First-principles data

hexafluorobutadiene adsorbed on Si(100)-(2×1), with one F on each dimer atom, coverage 0.85 per nm², intact | r²SCAN+rVV10 (remark: at best metastable, as a reacted form is lower in r2SCAN+rVV10) | closest nonbonded F···F contact between adsorbate and surface 2.70 Å | largest Δd(C-F) on adsorption 0.014 Å